DFT results

## W on Zn's site with added H near the interface of amorphous HfO2 on amorphous InGaZn4O7, 2.7 Å into the amorphous InGaZn4O7 from interface 1
TASK results
remark: one site in one model; shallow levels aren't counted; includes a wider rearrangement of the stack; its depth differs with its charge
equilibrium charge state for EF = E_VBM of a-InGaZn4O7: 5 e
stable charge state with the Fermi level at the conduction band minimum of a-InGaZn4O7: 2 e